Compound, Space group, Case, Method, Result, experiment
tetragonal UScO4, No. 141, -, r2SCAN, crystal density 8.24 g/cm^3; E_hull (compound itself excluded from the hull) 37 meV atom⁻¹; energy of cohesion 7.11 eV/atom, -
tetragonal V2La3N6, No. 139, no spin, r2SCAN, crystal density 6.58 g/cm^3; energy of cohesion 6.07 eV/atom; density of states at the Fermi energy 0.249 per eV per atom, -
orthorhombic Ni2K3F8, No. 38, -, r²SCAN+U, crystal density 3.55 g/cm^3; E_hull (compound itself excluded from the hull) 21 meV atom⁻¹, -
rhombohedral RhLi3Si, No. 166, -, r²SCAN+rVV10, crystal density 3.58 g/cm^3; energy of cohesion 3.55 eV/atom; density of states at the Fermi energy 0.31 per eV per atom, -
hexagonal NiLiN, No. 187, -, r2SCAN, crystal density 3.48 g/cm^3; energy of cohesion 3.75 eV/atom; density of states at the Fermi energy 0.385 per eV per atom, -
monoclinic P3N3Br10, No. 8, -, PBE+D3, crystal density 3.13 g/cm^3, -
orthorhombic TiMnN2, No. 33, -, r2SCAN, crystal density 4.45 g/cm^3; E_hull (compound itself excluded from the hull) 47 meV atom⁻¹; energy of cohesion 5.59 eV/atom, -
orthorhombic ThZn2Se4, No. 66, -, r²SCAN+rVV10, crystal density 6.80 g/cm^3; E_hull (compound itself excluded from the hull) 93 meV atom⁻¹; energy of cohesion 4.19 eV/atom, -
tetragonal CdMg2P2, No. 115, -, BEEF-vdW, crystal density 3.24 g/cm^3, -
cubic PtLi2H6, No. 225, -, PBEsol, crystal density 4.95 g/cm^3, -
TcN, Imm2, -, r2SCAN, crystal density 8.07 g/cm^3; E_hull (compound itself excluded from the hull) 97 meV atom⁻¹; energy of cohesion 5.59 eV/atom; density of states at the Fermi energy 0.49 per eV per atom, -
LaRe3B2, P6/mmm, -, r2SCAN, crystal density 13.88 g/cm^3; E_hull (compound itself excluded from the hull) 226 meV atom⁻¹; energy of cohesion 6.56 eV/atom; density of states at the Fermi energy 0.78 per eV per atom, -
tetragonal Co4YB4, No. 86, -, r2SCAN, crystal density 6.79 g/cm^3; E_hull (compound itself excluded from the hull) -21 meV atom⁻¹; energy of cohesion 5.75 eV/atom; density of states at the Fermi energy 0.35 per eV per atom, -
CaMgSn, Pnma, -, PBE, crystal density 3.71 g/cm^3; E_hull (compound itself excluded from the hull) -103 meV atom⁻¹; energy of cohesion 2.75 eV/atom; density of states at the Fermi energy 0.118 per eV per atom, -
tetragonal Ga4Zn2Au3Co3, No. 123, -, r2SCAN, crystal density 11.80 g/cm^3; E_hull (compound itself excluded from the hull) 61 meV atom⁻¹; energy of cohesion 3.38 eV/atom; density of states at the Fermi energy 0.29 per eV per atom, -
zircon-type HfSiO4, -, -, r2SCAN, crystal density 6.95 g/cm^3; E_hull (compound itself excluded from the hull) -45 meV atom⁻¹; energy of cohesion 7.18 eV/atom, density = 6.97 g/cm³ (hafnon (zircon type))
tetragonal TcZn2O4, No. 91, -, r2SCAN, crystal density 6.25 g/cm^3; E_hull (compound itself excluded from the hull) 19 meV atom⁻¹; energy of cohesion 4.57 eV/atom, -
Sc2Sn3I8Br4, C2/m, -, r²SCAN+rVV10, crystal density 4.65 g/cm^3; E_hull (compound itself excluded from the hull) 41 meV atom⁻¹; energy of cohesion 3.21 eV/atom, -
TbMg7, R-3m, -, PBE, crystal density 2.87 g/cm^3; E_hull (compound itself excluded from the hull) 16 meV atom⁻¹; density of states at the Fermi energy 0.45 per eV per atom, -
BiTaO4, Pnna, -, r2SCAN, crystal density 9.06 g/cm^3; E_hull (compound itself excluded from the hull) -32 meV atom⁻¹; energy of cohesion 6.03 eV/atom, BiTaO4 (phase not stated): density = 9.149 g/cm³ (from XRD lattice parameters)
orthorhombic V7NaO8, No. 42, -, r2SCAN, crystal density 5.33 g/cm^3; energy of cohesion 5.80 eV/atom, -
monoclinic CrMnO4, No. 14, -, r²SCAN+U, crystal density 5.05 g/cm^3, -
monoclinic Fe2NaO3, No. 4, -, r²SCAN+U, crystal density 4.79 g/cm^3, -
trigonal ZnBaAsH, No. 156, -, PBE, crystal density 5.52 g/cm^3; E_hull (compound itself excluded from the hull) -101 meV atom⁻¹; energy of cohesion 2.78 eV/atom, -
cubic Pd2FeNa, No. 225, -, r2SCAN, crystal density 8.01 g/cm^3; E_hull (compound itself excluded from the hull) 185 meV atom⁻¹; energy of cohesion 3.43 eV/atom; density of states at the Fermi energy 0.69 per eV per atom, -
tetragonal Al3Os2, No. 139, no spin, r2SCAN, crystal density 11.21 g/cm^3; energy of cohesion 5.96 eV/atom; density of states at the Fermi energy 0.29 per eV per atom, -
tetragonal TaBaCN, No. 129, -, HSE06, crystal density 8.24 g/cm^3; E_hull (compound itself excluded from the hull) 56 meV atom⁻¹, -
rhombohedral PtLiF6, No. 148, -, r2SCAN, crystal density 5.46 g/cm^3; E_hull (compound itself excluded from the hull) -24 meV atom⁻¹; energy of cohesion 3.45 eV/atom; density of states at the Fermi energy 0.54 per eV per atom, -
RbTaSe3, Cm, no spin, r²SCAN+rVV10, crystal density 5.96 g/cm^3; energy of cohesion 4.54 eV/atom, -
tetragonal CuDyF6, No. 87, -, r2SCAN, crystal density 4.48 g/cm^3, -
trigonal TiAlKO4, No. 159, -, r2SCAN, crystal density 2.58 g/cm^3; E_hull (compound itself excluded from the hull) 15 meV atom⁻¹; energy of cohesion 5.97 eV/atom, -
tetragonal NbYO4, -, -, r2SCAN, crystal density 5.50 g/cm^3; energy of cohesion 7.11 eV/atom, "density = 5.7 g/cm³ (fergusonite, tetragonal, natural mineral)"